First-principles data

crystal & space group & system & functional & remark & result \\
\hline
2H-WSe$_{2}$ & P6$_{3}$/mmc & Ta substitutional on W paired with a N substitutional on Se & DFT (r2SCAN) & - & E$_{bind}$ for ($\mathrm{N_{Se}}$-$\mathrm{Ta_{W}}$) (q = -1) from $\mathrm{N_{Se}}$ (q = 0) + $\mathrm{Ta_{W}}$ (q = -1) (positive means attraction) 0.05 eV; E$_{bind}$ for ($\mathrm{N_{Se}}$-$\mathrm{Ta_{W}}$) (q = -2) from $\mathrm{N_{Se}}$ (q = -1) + $\mathrm{Ta_{W}}$ (q = -1) (positive means attraction) -0.41 eV \\
delafossite AgInO2 & R-3m & In vacancy & hybrid DFT (HSE06) & - & (2-/3-) defect level above the top of the valence band 1.08 eV; (2-/3-) defect level below the bottom of the conduction band 0.54 eV \\
cubic SrZrO3 & Pm-3m & (100) surface, ending in SrO over ZrO2, from the bulk band edges & DFT (r2SCAN) & - & valence band maximum below the vacuum level 4.79 eV \\
Y$_{4}$C$_{7}$ & P2$_{1}$/c & C and Y on each other's sites, charge: 0 & DFT (r2SCAN) & ends as another defect, in which an exchanged atom lies far from the site that it was given & close anti-site pair energy 7.93 eV \\
ScWN3 & P21/m & interstitial H, in the growth that favours it most & r²SCAN with HSE06 band edges & further charges may be stable & formation energy in the +1 charge state with the Fermi level at the valence band maximum -1.17 eV; formation energy in the -1 charge state with the Fermi level at the valence band maximum 3.82 eV \\
Ag$_{3}$Sn$_{0.25}$Sb$_{0.75}$ & Pmmn & random alloy & DFT (r2SCAN) & - & ΔE$_{f}$ 0.04 eV/atom \\
GaYBa$_{2}$Te$_{5}$ & Cmc2$_{1}$ & Te vacancy defect, site 4a at 0 0.5 0.92 & DD-RSH-CAM & further charges may be stable & (2+/0) defect level above the top of the valence band 0.59 eV; (2+/0) defect level below the bottom of the conduction band 0.76 eV \\
marcasite-type RuTe$_{2}$ & Pnnm & Sb substitutional on Te, in the growth that favours it most & r²SCAN with HSE06 band edges & further charges may be stable & formation energy in the -1 charge state with the Fermi level at the valence band maximum 0.59 eV \\
bilayer nickelate Ni$_{2}$La$_{3}$O$_{6}$ & - & (101) face, top layer NiO, then O & DFT (r2SCAN) & - & mean in-plane tensile surface stress 1.6 N/m \\
Yb$_{3}$LaS$_{6}$ & P2$_{1}$/m & (10$\bar{2}$) face, top layer La, then S & r²SCAN+rVV10 & - & work function φ 5.32 eV \\
Ba2InO3I & P4/nmm & - & hybrid DFT (HSE06) & - & calculated monolayer band gap 3.20 eV \\
kyanite (Al$_{2}$SiO$_{5}$) & - & Ti substitutional on Al, site 2i at 0.45 0.7 0.7 & hybrid DFT (HSE06) & - & FWHM at room temperature of the luminescence from electron capture by a centre of charge +1 0.85 eV \\
wurtzite AlN & P6$_{3}$mc & Y substitutional on Al paired with a C substitutional on N & hybrid DFT (HSE06) & C_N–Y_Al(+4) may not be converged; shallow levels aren't counted & highest thermodynamically stable charge state 4 e \\
Nb3Ga2 & P4/mbm & (211) surface, ending in half a plane of Nb over Nb and 2 Ga & DFT (r2SCAN) & - & mean in-plane tensile surface stress 2.3 N/m \\
CuB2S4O16 & P-1 & - & DFT (r2SCAN) & - & E above hull 0.0 meV/atom; crystal binding energy relative to isolated atoms 4.71 eV/atom; volumetric mass density 2.84 g/cm3 \\
ferroelectric orthorhombic HfO$_{2}$ & - & Mg substitutional on Hf paired with a La substitutional on Hf & PBE0 & the host may rearrange around La_Hf–Mg_Hf(+1); the host may rearrange around Mg_Hf(+1) & E$_{bind}$ for ($\mathrm{La_{Hf}}$-$\mathrm{Mg_{Hf}}$) (q = +1) from $\mathrm{La_{Hf}}$ (q = 0) + $\mathrm{Mg_{Hf}}$ (q = +1) (positive means attraction) 1.07 eV \\
MnCa$_{2}$O$_{4}$ & I4/mmm & (101) face, top layer MnO, then O, from the bulk band edges & hybrid DFT (HSE06) & - & valence band maximum below the vacuum level 6.17 eV \\
V$_{3}$LaO$_{9}$ & P2$_{1}$/m & La and V on each other's sites, charge: 0 & DFT (r2SCAN) & ends as another defect, in which an exchanged atom lies far from the site that it was given & close anti-site pair energy 3.30 eV \\
V$_{2}$ZrCaO$_{8}$ & I$\bar{4}$m2 & Ho substitutional on Ca, in the growth that favours it most & r²SCAN with HSE06 band edges & further charges may be stable & formation energy with the Fermi level at midgap -1.03 eV \\
Cu2CdSi0.5Ge0.5S4 & Pmn21 & random alloy & DFT (r2SCAN) & - & average Si–S nearest-neighbor distance 2.15 angstrom; average Ge–S nearest-neighbor distance 2.24 angstrom \\
PtSrSbO$_{6}$ & P312 & (0001) face, top layer a half layer of Sr, then 3 O & DFT (r2SCAN) & - & displacement of surface strontium atoms away from the middle of the slab -0.48 angstrom \\
ZrHfO$_{4}$ & Pc & Hf vacancy defect paired with a F substitutional on O, an ordered alloy & DFT (r2SCAN) & F_O–v_Hf can rearrange into a lower defect; v_Hf can rearrange into a lower defect & E$_{bind}$ for ($\mathrm{F_{O}}$-$\mathrm{Vac_{Hf}}$) (q = -3) from $\mathrm{F_{O}}$ (q = +1) + $\mathrm{Vac_{Hf}}$ (q = -4) (positive means attraction) 1.52 eV \\
CaC$_{2}$O$_{4}$ & Pmna & S substitutional on O, site 4h at 0 0.47 0.18, in the growth that favours it most & r²SCAN with HSE06 band edges & - & formation energy with the Fermi level at midgap 0.82 eV \\
ZnAg$_{2}$GeSe$_{4}$ & I$\bar{4}$ & Ge vacancy defect, in the growth that favours it most & r²SCAN with HSE06 band edges & further charges may be stable & formation energy in the -4 charge state with the Fermi level at the valence band maximum 7.40 eV \\